First-principles data

SevenNet-0 (machine-learned potential) gives ScCo2Si2 [I4/mmm] a formation enthalpy of -0.8 eV atom⁻¹.
DFT-HSE06 gives BaSr2CaS4 [Cmmm] a formation enthalpy of -2.3 eV atom⁻¹.
MS0 predicts that InAsO4 (indium(III) arsenate) [I41/amd] has a formation enthalpy of -1.5 eV atom⁻¹. As measured, InAsO4 (phase not stated) has a formation enthalpy of -233.8 kcal/mol (298 K).
DFT-HSE06 predicts that LuNiSiN [P4/nmm] (remark: doubtful: it includes the strain energy of another functional's geometry) has a formation enthalpy of -1.2 eV atom⁻¹.
DFT-PBEsol predicts that LuScTiCo3 [C2/m] has a formation enthalpy of -0.3 eV atom⁻¹.
SevenNet-0 (machine-learned potential) predicts that the silver scandium indium telluride Ag3ScIn2Te6 [C2] has a formation enthalpy of -0.4 eV atom⁻¹.
r2SCAN+D4 gives Au2 Bi1 Cs1 K3 Sb1 [Pm] a formation enthalpy of -0.5 eV atom⁻¹.
WC predicts that intermetallic TaRuFe4 [F-43m] (remark: doubtful: it includes the strain energy of another functional's geometry) has a formation enthalpy of -0.1 eV atom⁻¹.